Simulation summary

crystal  symmetry  case  method  remark  result
ordered ZrTa0.5Nb0.5Te4  P-3m1, no. 164  antimony on the tellurium site (site 1 of 4), substitution level 1/24  rVV10  -  electronic DOS in a window of about ±0.4 eV centered on the Fermi energy 0.541 states/eV per atom
Cu3Au-type InPt3  -  bismuth on the indium site, substitution level 1/8  vdW-DF3-opt2  -  electronic DOS in a window of about ±0.4 eV centered on the Fermi energy 0.647 states/eV per atom
CuMgBaSe3  Cmcm, no. 63  sulfur on the selenium site (4-fold site), substitution level 1/18  MGGAC  -  electronic DOS in a window of about ±0.4 eV centered on the Fermi energy 0.658 states/eV per atom
WYO4  Cmmm, no. 65  -  HSE06  -  electronic DOS in a window of about ±0.4 eV centered on the Fermi energy 0.323 states/eV per atom
FePt2Ni  P4/mmm  -  OFR2  -  electronic DOS in a window of about ±0.4 eV centered on the Fermi energy 0.832 states/eV per atom; spin polarisation near the Fermi level -52.44 %; maximum atom-resolved spin moment 3.242 μB
Ti2S3  P-31c  -  HSE06  -  electronic DOS in a window of about ±0.4 eV centered on the Fermi energy 0.362 states/eV per atom
Hf5Ta2C7  P-1  neutral Ta-on-Hf antisite (site 2 of 3), 28-atom cell  PBEsol  -  electronic DOS in a window of about ±0.4 eV centered on the Fermi energy 0.228 states/eV per atom
NiSr2  P-1, no. 2  -  vdW-DF2  -  electronic DOS in a window of about ±0.4 eV centered on the Fermi energy 0.968 states/eV per atom
Si8Ge3C3Sn2  Pm, no. 6  -  optB88-vdW  -  electronic DOS in a window of about ±0.4 eV centered on the Fermi energy 0.122 states/eV per atom
WCrTa2N2  P4mm, no. 99  -  SCAN+rVV10  -  electronic DOS in a window of about ±0.4 eV centered on the Fermi energy 0.296 states/eV per atom; ΔE_mix vs. P4/nmm TaCrN and P4/nmm TaWN -11.20 meV/atom
In3PdZr12  P4/mmm, no. 123  titanium on the zirconium site (site 3 of 5), doped with 8.33% titanium  N12  -  electronic DOS in a window of about ±0.4 eV centered on the Fermi energy 1.104 states/eV per atom
Sc3Si2  P4/mbm, no. 127  nickel on the silicon site, substitution level 1/12  r²SCAN  -  electronic DOS in a window of about ±0.4 eV centered on the Fermi energy 0.796 states/eV per atom
NiZnAs  F-43m  neutral As vacancy, 24-atom cell  HSE06  -  electronic DOS in a window of about ±0.4 eV centered on the Fermi energy 0.340 states/eV per atom
GaPtV  Cmcm, no. 63  tungsten on the vanadium site, substitution level 1/8  rMS-RPBEl  -  electronic DOS in a window of about ±0.4 eV centered on the Fermi energy 0.601 states/eV per atom; spin polarisation near the Fermi level 1.84 %; net spin magnetic moment per cell 0.875 μB; maximum atom-resolved spin moment 1.943 μB
Zn5Ni3La2  P-4m2, no. 115  neutral missing nickel atom (5-fold site), supercell size: 30 atoms  MS-PBEl  -  electronic DOS in a window of about ±0.4 eV centered on the Fermi energy 0.660 states/eV per atom
Co2SrPAs  I4mm, no. 107  -  BEEF-vdW  -  electronic DOS in a window of about ±0.4 eV centered on the Fermi energy 0.701 states/eV per atom; spin polarisation near the Fermi level 19.43 %; maximum atom-resolved spin moment 0.343 μB
Sc5SbTe5  P-1, no. 2  -  rMS-RPBEl  -  electronic DOS in a window of about ±0.4 eV centered on the Fermi energy 0.406 states/eV per atom
AlMo6Ti  Pm-3, no. 200  silicon on the aluminum site, substitution level 1/4  PBEsol  -  electronic DOS in a window of about ±0.4 eV centered on the Fermi energy 0.688 states/eV per atom
Zr3CuAl3Ge2  P-62m  neutral Al-on-Ge antisite, 27-atom cell  r²SCAN  -  electronic DOS in a window of about ±0.4 eV centered on the Fermi energy 0.349 states/eV per atom
Pb3CuHf5  P6_3/mcm, no. 193  antimony on the lead site, substitution level 1/12  optB88-vdW  -  electronic DOS in a window of about ±0.4 eV centered on the Fermi energy 0.714 states/eV per atom
Al5PdY  P4/mmm, no. 123  neutral missing palladium atom, supercell size: 28 atoms  HSEsol  -  electronic DOS in a window of about ±0.4 eV centered on the Fermi energy 0.265 states/eV per atom
InPt5  P-62m, no. 189  zinc on the platinum site (next to 2 In and 10 Pt), substitution level 1/30  HSE12  -  electronic DOS in a window of about ±0.4 eV centered on the Fermi energy 0.587 states/eV per atom
Pt6Co5Fe  P4/mmm, no. 123  manganese on the cobalt site (site 2 of 3), doped with 20% manganese  HISS  doubtful: the cell isn't fully relaxed  electronic DOS in a window of about ±0.4 eV centered on the Fermi energy 0.321 states/eV per atom; spin polarisation near the Fermi level -48.34 %; net spin magnetic moment per cell 19.14 μB; maximum atom-resolved spin moment 4.430 μB
In2NiTe4  I-4, no. 82  platinum on the nickel site, substitution level 1/5  HSE06  -  electronic DOS in a window of about ±0.4 eV centered on the Fermi energy 0.335 states/eV per atom